Simulation summary

Within PET-OMat-S (machine-learned potential), LaLuFe2O6 (R32) (remark: doubtful: the cell and its end members may not have kept one structure) is found to have a mixing energy relative to LaFeO3 and LuFeO3 in the R-3c structure of 15.91 meV atom⁻¹.